Computed values

An F atom (bonded to Al and Ru of the surface) of reacted MoF6 (split into F5Mo (on Al and Ru) and F (on Al and Ru)) on clean RuAl(110) (surface coverage 1.00 nm⁻²) was studied in RPBE ΔSCF on r²SCAN+rVV10 geometries (remark: not checked against measurements; other products may be lower), where its F 1s core-level shift (CLS) from F bound to Mo in gas-phase MoF$_{6}$ after conversion to the vacuum scale by adding the adsorbate-free surface's work function equals -4.13 eV.
Within DFT (PBEsol), the band of the Si-H stretch of SiH bonded to three C (one mode per cell) at the reacting site before the step Cl* + H* → HCl(g) (at two neighbouring top atoms (Si-Cl and Si-H)) on otherwise hydrogen-covered (0001) face of 4H-SiC (1.0 nm² per periodic cell) (remark: not checked against measurements) is found to have a surface-normal component of the infrared intensity per cell of 8.9 km/mol.
The reaction Y(acac)* + 2 F* → Y vacancy + YF2(acac)(g) at a top Y atom (originally bonded to 3 O and 3 F) on fluorinated Y$_{2}$O$_{3}$(111) surface of the bixbyite phase at a F coverage of 3.1 nm⁻² (1.94 nm² slab cell) was studied in HSE06-D3(BJ)//r²SCAN+rVV10 (remark: not checked against measurements; a state may be metastable), where its energy required for desorption of the etch product equals 7.58 eV.
an O vacancy with added H near the interface of SiO2 on the polar faces of GaN (0.7 Å inside the a-SiO$_{2}$ layer, measured from interface 1 with the Ga-face (0001) of GaN) was studied in TASK (remark: one site in one model; the passivant doesn't stay bonded at the defect; the same calculation in HSE06 missed its lab check), where its (+3/+1) charge transition level above the VBM of GaN equals 0.23 eV.
Within ωB97M-V//PBE0-D3(BJ), the gas-phase reaction ZnH(SiH3) → Zn(SiH3) + H is found to have a bond dissociation energy at 298 K (as an enthalpy) of 321.2 kJ/mol, a ΔG$_{rxn}$ at 298 K and 1 bar of 286 kJ/mol, a ΔG$_{rxn}$ at 500 K and 1 bar of 261 kJ/mol and a ΔG$_{rxn}$ at 700 K and 1 bar of 236 kJ/mol.
Within PBEsol on HSE06 geometries, substitutional Co (Co$_{Si}$) in Si (silicon) (charge 0, spin 1/2, about C3v symmetry, nucleus: Si with 1 Co at 2.33 Å and 3 Si at 2.34 to 2.38 Å, 2.33 Å from the atom with the most spin, mean of 3 alike) (remark: not fully relaxed; another electronic state than HSE06's; may be spin-contaminated) is found to have a net unpaired spin inside the atomic Voronoi polyhedron of 0.017 electrons.
a two-atom system of uncharged Li and Rh in free space (lowest-energy spin-unrestricted solution found) was studied in scalar-relativistic r²SCAN, where its ⟨S²⟩(R = 0.8 Å) equals 0.00, its ⟨S²⟩(R = 0.9 Å) equals 0.00, its ⟨S²⟩(R = 1 Å) equals 0.00, its ⟨S²⟩(R = 1.1 Å) equals 0.00, its ⟨S²⟩(R = 1.2 Å) equals 0.00 and its ⟨S²⟩(R = 1.3 Å) equals 0.00.
the gas-phase dissociative electron attachment e⁻ + SnHEt → SnH⁻ + C2H5 was studied in r²SCAN-D4//ωB97X-D3(BJ) (remark: not checked against measurements), where its thermochemical threshold E$_{th}$(0 K) equals 0.57 eV.
Within DFT (PBEsol), rs-GaN with 25 cation% Mg and 12.5 cation% Nb (stress-free, Ga$_{30}$Mg$_{12}$Nb$_{6}$N$_{48}$ SQS supercell, one configuration) (remark: not checked against measurements) is found to have a unit-cell dimension a of 4.287 Å.
A vacant Ge site (Va$_{Ge}$) in rutile germania (P4$_{2}$/mnm, tetragonal) (charge -2, spin 1, about Ci symmetry, nucleus: O with 2 Ge at 1.77 to 1.78 Å, 2.77 Å from the atom with the most spin, mean of 2 alike) was studied in DD-PBE0 on HSE06 geometries (remark: the sign means little, as η is near 1), where its C$_{Q}$(¹⁷O) equals -6.89 MHz.
Within HSE06 on r²SCAN geometries, a Ga atom (bonded to 5 O; 3.52 Å from the defect) at interstitial H (charge +1; as a hydroxyl; nearest metals Ga at 2.5 Å, Ga at 2.5 Å, In at 2.6 Å, Ga at 2.9 Å and Ga at 3.3 Å) in amorphous In-Ga-Zn-O (In:Ga:Zn = 1:2:1) (remark: such values missed their lab check; a learned potential made the glass; the sign means little, as η is near 1) is found to have a ⁷¹Ga quadrupole coupling C_Q (eQV_zz/h) of -10.3 MHz.
C15 ZrMo$_{2}$ (Fd$\bar{3}$m, cubic) (DFT-r2SCAN optimised crystal structure) was studied in r²SCAN + Boltzmann transport with a constant relaxation time (remark: this method missed its lab check on Hall coefficients for a constant mean free path), where its 295 K ordinary Hall coeff. (low field, − for electrons, + for holes) equals 1.15 ×10⁻¹⁰ m³/C.
CuAl (C2/m, monoclinic) (Al-rich by 0.2 at.%, β = 125°) was studied in PBEsol + transition-state theory with r²SCAN vibrations (remark: the same calculation in r2SCAN missed its lab check on diffusion in compounds; leaves out a mechanism that could be faster; a lower path may exist), where its -d ln D/d(1/k$_{BT}$) at 300 °C, D being the net-transport (not tracer) diffusivity of Al along b equals 1.51 eV, its log₁₀(D$_{b}$ / cm² s⁻¹) for net Al transport at 100 °C (non-tracer) equals -22.9, its log₁₀(D$_{b}$ / cm² s⁻¹) for net Al transport at 300 °C (non-tracer) equals -15.8 and its log₁₀(D$_{b}$ / cm² s⁻¹) for net Al transport at 400 °C (non-tracer) equals -13.8.
A surface O atom (bonded to O and 3 Hf; 2.2 Å below the adsorbate-free surface's top heavy atom) beside reacted F2 (split into 2 × F (on Hf)) on bare monoclinic HfO2(-111) (coverage 0.76 per nm²) was studied in r²SCAN ΔSCF on r²SCAN+rVV10 geometries (remark: its lab check passed, but had no case like this; other products may be lower), where its initial-state O 1s chemical shift referenced to the substrate signal equals 2.19 eV.
A Zn atom (bonded to 4 O; 3.45 Å from the defect) at an O vacancy (charge +2; the missing O was bonded to 1 In, 1 Ga and 1 Zn; nearest metals Ga at 2.3 Å, Zn at 2.4 Å, In at 2.5 Å, Ga at 2.7 Å and Zn at 3.2 Å) in amorphous In-Ga-Zn-O (In:Ga:Zn = 1:3:6) was studied in r2SCAN meta-GGA (remark: not checked against measurements; a learned potential made the glass; without the cell's charged background, about 0.2 eV higher per unit of positive charge; with the core hole its sign may differ), where its initial-state Zn 1s core-level binding energy shift relative to the Zn average in the defect-free film equals -0.05 eV and its ΔE$_{B}$(Zn 1s, initial state) with respect to the same site in the defect-free cell equals 0.03 eV.
Within HSE06 on r²SCAN geometries, an O atom (bonded to 2 In and 2 Ga; 1.77 Å from the defect) at an O vacancy holding one H (charge +1; as H on metal; the missing O was bonded to 3 Ga; nearest metals Ga at 1.6 Å, Ga at 2.1 Å, Ga at 2.7 Å, Ga at 2.8 Å and In at 3.3 Å) in a-InGaZnO$_{4}$ (cooling rate 3 K/ps) (remark: such values missed their lab check; a learned potential made the glass; includes a lasting rearrangement of the glass) is found to have a ¹⁷O QCC (C_Q) of 2.92 MHz.
Within HISS, Te on O's site in monoclinic ZrO2 (P21/c) (on the O site with 4 Zr neighbours at a mean 2.21 Å, net spin 1 μB at charge +5 and 0 μB at charge +4, in a metastable form at charge +5) (remark: it has rearranged away from the named sites; one charge is never the lowest (negative U); an unsure charge correction; such values missed their lab check) is found to have an E(q = +5, R$_{eq}$ of q = +4) − E(q = +5, R$_{eq}$ of q = +5) of 0.98 eV, a S$_{HR}$ in charge state +5, from the geometry of charge state +4 of 30, an effective phonon frequency ħΩ for charge state +5 in the +5/+4 configuration coordinate diagram of 26 meV, an E(q = +4, R$_{eq}$ of q = +5) − E(q = +4, R$_{eq}$ of q = +4) of 1.21 eV, a S$_{HR}$ in charge state +4, from the geometry of charge state +5 of 38 and an effective phonon frequency ħΩ for charge state +4 in the +5/+4 configuration coordinate diagram of 27 meV.
Within rev-vdW-DF2//r²SCAN+rVV10, MoCl5 adsorbed on a full inhibitor layer of trimethoxy(propyl)silane (bound by Si(nPr)(OMe)3 → SiC6H15O3* + ½ H2; 1.8 per nm²), less one molecule per cell, on pristine Pt(111) (in-plane cell area 1.67 nm²) (remark: not checked against measurements; its electronic state is in doubt) is found to have an adsorption energy of the intact molecule, negative when bound of -3.00 eV.
Within B3LYP-D4/C-PCM, the 1st intermediate of aq. Si-Ge cleavage by HF (Si(GeH$_{3}$)$_{3}$-GeH$_{3}$, cluster model for SiGe) (3 further explicit waters, etchant at 1 mol/L, associative path; at this point: adduct) is found to have a Si(central)–Ge(leaving) bond length of 2.398 Å, a Si–F bond distance (new bond) of 1.913 Å and an angle between the newly formed bond and the leaving-group bond of 90 °.
Within r2SCAN meta-GGA, an O atom (bonded to 2 Ga and 1 Zn; 3.77 Å from the defect) at interstitial H (charge -1; as H on metal; nearest metals Zn at 1.7 Å, Zn at 1.8 Å, Ga at 2.5 Å, Zn at 3.1 Å and Ga at 3.3 Å) in non-crystalline Ga-Zn oxide of metal composition Ga:Zn = 1:1 (remark: not checked against measurements; a learned potential made the glass; usually not the lowest form at this charge; without the cell's charged background, about 0.2 eV higher per unit of positive charge; with the core hole its sign may differ) is found to have an initial-state O 1s core-level binding energy shift relative to the O average in the defect-free film of -0.61 eV and a ΔE$_{B}$(O 1s, initial state) with respect to the same site in the defect-free cell of 0.04 eV.
HI on δ-Ni$_{2}$Si(100), Ni-terminated, in the b < a < c axis setting was studied in rev-vdW-DF2 (remark: this method missed its lab check), where its adsorption energy (negative values indicate binding) equals -0.76 eV.
Within r²SCAN+rVV10, an inhibitor layer of acetylacetone (enol) (bound by Hacac + OH* → C5H7O2* + H2O) on disordered RuO$_{2}$ layer on Ru(0001), with 3.8 OH per nm² (a model of ruthenium's native oxide) (1.57 nm² supercell, coverage of 0.6 molecules/nm²) (remark: one patch of a glass that a learned potential made; sensitive to the site) is found to have a Φ of 4.72 eV.
An ordered monolayer of the alkyne C6H10 (R-C≡CH → RCC* + ½ H2, R = butyl) on bare Cu(111) (5.21 molecules per nm², 2 per cell) was studied in rev-vdW-DF2 (remark: not checked against measurements), where its ΔE$_{rxn}$ per molecule (vs uncoated surface + gas, negative if favourable) equals -0.92 eV, its monolayer formation energy per unit area from the uncoated surface and the gas (negative if favourable) equals -4.8 eV/nm² and its φ (uncoated substrate) equals 5.07 eV.
A Ga atom (bonded to 4 O; 3.98 Å from the defect) at interstitial H (charge -1; as H on metal; nearest metals In at 1.9 Å, In at 2.0 Å, Ga at 2.6 Å, Ga at 3.1 Å and In at 3.1 Å) in amorphous In-Ga-Zn-O (In:Ga:Zn = 2:2:1) was studied in LAK on r²SCAN geometries (remark: such values missed their lab check; a learned potential made the glass; usually not the lowest form at this charge), where its ⁷¹Ga quadrupole coupling C_Q (eQV_zz/h) equals -12.9 MHz.
*CHCHCHC(CH)CHC → *CCHCHC(CH)CHC + *H over Ru(0001) was studied in harmonic transition-state theory on rev-vdW-DF2 (remark: this method missed its lab check on barriers), where its log10 of the rate constant of the forward reaction in s⁻¹ at 200 °C equals 11.5, its log10 of the rate constant of the forward reaction in s⁻¹ at 300 °C equals 11.8, its log10 of the rate constant of the forward reaction in s⁻¹ at 400 °C equals 12.1 and its log₁₀(k_−1/s⁻¹), reverse step, per site with θ = 1 for each reacting adsorbate, T = 300 °C equals 8.1.
Within r²SCAN+rVV10, Ru(EtCp)2 adsorbed on TiN(111), with a full layer of NH in the places of the next N (molecularly adsorbed at 0.68 per nm²) (remark: an idealized termination) is found to have a surface preparation energy (distortion to the adsorption geometry) of 0.02 eV, an energy cost of distorting the adsorbate from its free geometry to its adsorbed geometry of 0.01 eV, an interaction term of the adsorption energy, with adsorbate and surface in their deformed geometries of -0.95 eV and a nonlocal dispersion component of E$_{ads}$ of -0.69 eV.
Within RPBE, substitutional Co on the Ti site (Co$_{Ti}$) in TiSi (titanium monosilicide) (Pnma, orthorhombic) (remark: it's magnetic in only some functionals) is found to have a local magnetic moment of the Co defect atom, positive when parallel to the cell's total moment of 0.00 μB.
Within r²SCAN + Landauer transport, the MnP-type NiSi(010) / 7 atomic planes of N-terminated rock-salt TiN(111) / bcc W(110) junction (bottom → top, 4:15:16 surface cells, ε$_{max}$ = 4.1%, close-packed rows ∥) (remark: this method missed its lab check on sharp joins of pure metals; an idealized interface; may not be converged; a lower structure may exist) is found to have a resistance-area product of 7.32 fΩ m², a mean electron reflection probability 1 − ⟨T⟩, incident from the bottom NiSi lead of 80.1 %, a 1 − T̄ for electrons incident from the upper W (T̄ = mean transmission probability) of 85.9 % and a Landauer G/A of 0.1135 ×10¹⁵ S/m².
zinc and niobium co-doped GaN, hexagonal BN-like polymorph with planarity enforced, 16.7% and 8.33% of cation sites respectively (stress-free, Ga$_{36}$Zn$_{8}$Nb$_{4}$N$_{48}$ SQS supercell, one configuration) was studied in r²SCAN+rVV10 (remark: not checked against measurements), where its ΔE vs. wurtzite (B4) equals 366.9 meV per formula unit.
Within r²SCAN-D4//PBE0-D3(BJ), the gas-phase reaction ZnH(vinyl) → ZnH + vinyl (remark: not checked against measurements) is found to have a bond dissociation energy at 298 K (as an enthalpy) of 315.2 kJ/mol.
Si$_{2}$H$_{6}$* → 2 SiH$_{3}$* on (CH$_{3}$)$_{3}$CN-precovered Mo(110) (2.9 (CH$_{3}$)$_{3}$CN/nm²) (slab cell with a surface area of 1.75 nm²) was studied in RPBE//rev-vdW-DF2 (remark: the path may rise further; any barrier to entering the layer is left out; only an estimate, as no saddle converged), where its transition-state energy relative to the gas-phase reactant equals 1.06 eV.
CH$_{2}$CH_ads on iridium (111) was studied in rev-vdW-DF2 (remark: some starts fell apart, so it may be short-lived), where its shortest C–Ir bond length between adsorbate and surface equals 2.09 Å, its C-H bond length of the adsorbed species equals 1.10 Å and its C-C bond length of the adsorbed species equals 1.48 Å.